r2SCAN meta-GGA predicts that the (100) surface of CeRuAsO [P4/nmm] (4.1 Å film) (remark: doubtful: it includes the strain energy of another functional's geometry) has a γ_surf of 1.4 J m-2.

HSE06 hybrid DFT predicts that Cd on the Zn site (Cd_Zn) in orthorhombic ZnAg2I4 [Pmn21] (1 in every 4 substituted) has a lattice constant a of 9.295 angstrom, a lattice constant b of 7.792 angstrom, a c-axis length of 7.448 angstrom, a ⟨dNN⟩ (dopant site, 4-fold coordination) of 2.811 angstrom and a relative change in mean atomic volume of 1.353 %.